A surface Si atom (bonded to O and 2 Si, and to O of the adsorbate; 1.4 Å below the adsorbate-free surface's top heavy atom) beside reacted MeCHO (inserted into a surface Si-Si bond) on Si(100)-(2×1), with one OH and one H on each dimer, and every OH on the same side of the row (coverage 0.85 per nm²) was studied in r2SCAN ΔSCF on r2SCAN+rVV10 geometries (remark: other products may be lower), where its Si 2p3/2 BE (vs. E_vac of the adsorbate-free surface, one-point calibration to experiment) equals 105.21 eV, its Si 2p3/2 binding energy shift relative to the substrate peak equals 1.64 eV, its initial-state component of the Si 2p3/2 binding energy shift with respect to the substrate line equals 0.88 eV and its core-hole screening contribution to the Si 2p3/2 BE shift relative to the substrate signal equals 0.76 eV.

Within RPBE ΔSCF on r2SCAN+rVV10 geometries, a Si atom (in SiH3; bonded to 3 H, and to Co and Si of the surface) of reacted SiH3Cl (split into SiH3 (on Co and Si) and Cl (on Co and Si)) on clean Si-Co-Si trilayer-terminated CoSi2(111) (adsorbed at a surface density of 0.91 × 10¹⁴ per cm²) (remark: its lab check passed, but had no case like this; other products may be lower) is found to have an EB(Si 2p3/2) (EF = 0, calibrated to one experimental line) of 99.97 eV and a Si 2p3/2 binding energy shift relative to the substrate peak of 0.47 eV.

Within PBEsol ΔSCF on r2SCAN+rVV10 geometries, a Si atom (bonded to 3 Cl and Si; one of 2 alike) of intact adsorbed Si2Cl6 on clean Ru(0001) (adsorbed at a surface density of 0.99 × 10¹⁴ per cm²) (remark: its lab check passed, but had no case like this; at best metastable, as a reacted form is lower) is found to have an EB(Si 2p3/2) (EF = 0, calibrated to one experimental line) of 102.63 eV.

the α-cristobalite SiO2(101) surface with 4.9 single silanol groups per nm² was studied in HSE06 ΔSCF on r2SCAN+rVV10 geometries (remark: its lab check passed, but had no case like this), where its Si 2p3/2 core ionization energy at an interior site around 4 Å deep (from the vacuum level, calibrated to one experimental peak) equals 108.69 eV and its O 1s core ionization energy at an interior site around 4 Å deep (from the vacuum level, calibrated to one experimental peak) equals 537.95 eV.

Within PBEsol ΔSCF on r2SCAN+rVV10 geometries, a Si atom (bonded to 4 I, and to Al of the surface) of intact adsorbed SiI4 on RuAl(110) (clean surface) (adsorbed at a surface density of 1.00 × 10¹⁴ per cm²) (remark: its lab check passed, but had no case like this; at best metastable, as a reacted form is lower) is found to have an EB(Si 2p3/2) (EF = 0, calibrated to one experimental line) of 100.50 eV.

A surface Si atom (bonded to 4 Ni and Si, and to C of the adsorbate; 0.2 Å above the adsorbate-free surface's top heavy atom; one of 2 alike) beside reacted AlMe3 (split into C2H6Al (on Ni and Si) and CH3 (on Si)) on bare, unpassivated NiSi(010) (space group No. 62, Pnma setting, b shortest) (adsorbed at a surface density of 0.89 × 10¹⁴ per cm²) was studied in RPBE ΔSCF on r2SCAN+rVV10 geometries (remark: its lab check passed, but had no case like this; the thin slab distorts; the surface is metastable, as it has a lower form; other products may be lower), where its EB(Si 2p3/2) (EF = 0, calibrated to one experimental line) equals 99.33 eV and its Si 2p3/2 binding energy shift relative to the substrate peak equals -0.34 eV.

A Si atom (in Cl5Si2; bonded to 2 Cl and Si, and to 3 Cu of the surface) of reacted Si2Cl6 (split into Cl5Si2 (on Cu) and Cl (on Cu)) on clean Cu(111) (adsorbed at a surface density of 1.14 × 10¹⁴ per cm²) was studied in r2SCAN ΔSCF on r2SCAN+rVV10 geometries (remark: its lab check passed, but had no case like this; other products may be lower), where its EB(Si 2p3/2) (EF = 0, calibrated to one experimental line) equals 100.96 eV.

A surface Si atom (bonded to 4 N, and to N of the adsorbate; 1.7 Å below the adsorbate-free surface's top heavy atom) beside intact adsorbed N2H4 on amorphous Si3N4 surface with 4.3 NH2 and 4.3 NH groups per nm² (adsorbed at a surface density of 0.86 × 10¹⁴ per cm²) was studied in r2SCAN ΔSCF on r2SCAN+rVV10 geometries (remark: its lab check passed, but had no case like this; one small patch, and a learned potential made the glass; the surface is metastable, as it has a lower form), where its Si 2p3/2 BE (vs. E_vac of the adsorbate-free surface, one-point calibration to experiment) equals 105.39 eV, its Si 2p3/2 binding energy shift relative to the substrate peak equals 0.15 eV, its initial-state component of the Si 2p3/2 binding energy shift with respect to the substrate line equals 0.15 eV and its core-hole screening contribution to the Si 2p3/2 BE shift relative to the substrate signal equals 0.00 eV.

A Si atom (bonded to 4 N) of gaseous tetrakis(dimethylamino)silane (Si(NMe2)4) (isolated gas-phase molecule) was studied in HSE06 ΔSCF on r2SCAN+rVV10 geometries, where its Si 2p3/2 CEBE (vs. vacuum, calibrated to one measured line) equals 106.15 eV and its ΔBE(Si 2p3/2) vs. gas-phase SiH4 (reference Si bonded to 4 H) equals -0.95 eV.

Within PBEsol ΔSCF on r2SCAN+rVV10 geometries, a surface Si atom (bonded to Ti, and to 2 O of the adsorbate; 0.7 Å above the adsorbate-free surface's top heavy atom) beside reacted RuO4 (split into O3Ru (on Si and Ti) and O (on Si and Ti)) on clean C54-TiSi2(001) (adsorbed at a surface density of 0.64 × 10¹⁴ per cm²) (remark: its lab check passed, but had no case like this; the thin slab distorts; the surface is metastable, as it has a lower form; other products may be lower) is found to have an EB(Si 2p3/2) (EF = 0, calibrated to one experimental line) of 100.37 eV and a Si 2p3/2 binding energy shift relative to the substrate peak of 1.22 eV.

Within PBEsol ΔSCF on r2SCAN+rVV10 geometries, a Si atom (in C3H9Si; bonded to 3 C, and to O of the surface) of the adsorbed product of the step SiMe3(NMe2) → SiMe3* + NMe2* on MgO(100) (clean surface) (adsorbed at a surface density of 0.71 × 10¹⁴ per cm²) (remark: its lab check passed, but had no case like this; the product may have lower forms) is found to have a Si 2p3/2 BE (vs. E_vac of the adsorbate-free surface, one-point calibration to experiment) of 105.27 eV.

Within RPBE ΔSCF on r2SCAN+rVV10 geometries, a Si atom (bonded to 2 H and N, and to 2 Mo of the surface; one of 2 alike) of intact adsorbed trisilylamine on clean Mo(110) (adsorbed at a surface density of 0.89 × 10¹⁴ per cm²) (remark: its lab check passed, but had no case like this; partly dissociated, with a bond stretched by over 18%; at best metastable, as a reacted form is lower) is found to have an EB(Si 2p3/2) (EF = 0, calibrated to one experimental line) of 100.53 eV.